Simulation summary

r²SCAN+rVV10 predicts that a single F adatom on 1L-MoS2 has a distance to the nearest S atom (at its lowest site) of 1.82 Å, a height above the clean surface's outermost atom (at its lowest site) of 1.67 Å, a Bader charge (at its lowest site) of -0.53 e and a magnitude of its Hirshfeld spin moment (at its lowest site) of 0.27 μB.